RbMgAlCl$_6$ (space group P$\bar{3}$1c, no. 163); HSE; calculated bandgap: 6.53 eV